Simulation summary

With optB86b-vdW, we obtain for tetragonal AgGaSeTe (P4/mmm) a density of states within about 0.2 eV of the Fermi energy of 0.444 states/eV per atom and an average vF of 7.867 10⁵ m/s.